Calculated properties

- methylated amorphous SiO2 as a model for SiOCH, with 2.8 Si–CH3 nm⁻² and 1.4 OH nm⁻², reaction [C7H17NO2Si]H* + Ru(EtCp)2 → [C7H17NO2Si]Ru(EtCp)* + EtCpH (Ru(EtCp)2 = bis(ethylcyclopentadienyl)ruthenium) at a full inhibitor layer of (3-aminopropyl)triethoxysilane (bound by APTES + H* → SiC7H18NO2* + C2H6O; 0.7 per nm²), 1.45 nm² cell, gas at 10 Pa: transition-state theory on r2SCAN+rVV10 (remark: not checked against measurements; one patch of a glass that a learned potential made; the separated products may be too high; the slab may have a lower form; with estimated vibrations) Arrhenius activation energy for desorption of the gaseous product at 250 °C 0.92 eV, lg(A/s⁻¹), desorption of the gaseous product, T = 250 °C 19.2, 250 °C desorption rate constant of the gaseous product, as log10(k/s⁻¹) 10.4
- clean (111) facet of Cu, reaction [C4H9S]* + TiI4 → I* + [C4H9S]TiI3 at a full inhibitor layer of butanethiol (bound by BuSH → C4H9S* + ½ H2; 6.1 per nm²), 1.48 nm² cell: rev-vdW-DF2//r2SCAN+rVV10 (remark: not checked against measurements) ΔE, separated reactants → adsorbed products -0.34 eV
- aminated (001) facet of monoclinic HfO2 with bridge sites occupied by NH2 at 3.8 groups/nm² and OH at 3.8 groups/nm², tricarbonyl(trimethylenemethane)ruthenium adsorbed, 1.06 nm² cell: transition-state theory on HSE06-D3(BJ)//r2SCAN+rVV10 (remark: not checked against measurements; a lower, reacted state exists; the slab has a lower form) molecular desorption activation energy from the local Arrhenius slope at 250 °C 0.63 eV, log10 of the first-order rate constant for molecular desorption in s⁻¹ at 150 °C 9.8, log10 of the first-order rate constant for molecular desorption in s⁻¹ at 250 °C 11.2, log10 of the first-order rate constant for molecular desorption in s⁻¹ at 350 °C 12.2, log10 of the first-order rate constant for molecular desorption in s⁻¹ at 450 °C 12.9
- clean (110) facet of W, reaction C6H13S* → C6H13* + S* at a full inhibitor layer of hexanethiol (bound by HexSH → C6H13S* + ½ H2; 6.1 per nm²), 1.48 nm² cell: transition-state theory on r2SCAN+rVV10 (remark: this method missed its lab check on layers' densities and losses; the loss may only thin the layer; the product can fall back, so it assumes a further step that takes 1 s; the products may lie far above their lowest places; the reference surface relaxed to a lower form; with estimated vibrations) log10 of net reaction events per site per second at 150 °C, disregarding competing reactions 1.9, log10 of net reaction events per site per second at 250 °C, disregarding competing reactions 1.5, log10 of net reaction events per site per second at 350 °C, disregarding competing reactions 1.2, log10 of net reaction events per site per second at 450 °C, disregarding competing reactions 0.9
- clean TiN(100) surface, reaction Mo(cht)(CO)3 → C10H7MoO3* + H* (by C-H scission, on the surface's metal atoms; Mo(cht)(CO)3 = tricarbonyl(cycloheptatriene)molybdenum) at a full inhibitor layer of pyridine (bound by pyridine → C5H4N* + ½ H2; 4.5 per nm²), less one molecule per cell,, 1.78 nm² cell: rev-vdW-DF2//r2SCAN+rVV10 (remark: not checked against measurements; its electronic state is in doubt) Ea from the adsorbed state 2.54 eV
- clean (10-10) facet of Ru, reaction Hf(NMe2)4 → Hf(NMe2)3* + NMe2* (Hf(NMe2)4 = tetrakis(dimethylamido)hafnium), 0.92 nm² cell, gas at 10 Pa: transition-state theory on optB88-vdW//r2SCAN+rVV10 (remark: r2SCAN+rVV10 missed its lab check on sticking probabilities; crowded by its periodic images; its electronic state is in doubt; r2SCAN+rVV10's magnetism here may be an artefact; the product can fall back, so it assumes a further step that takes 1 s; with estimated vibrations) log10 of net reaction events per site per second at 150 °C, disregarding competing reactions -0.5, log10 of net reaction events per site per second at 250 °C, disregarding competing reactions -0.4, log10 of net reaction events per site per second at 350 °C, disregarding competing reactions -0.3, log10 of net reaction events per site per second at 450 °C, disregarding competing reactions -0.3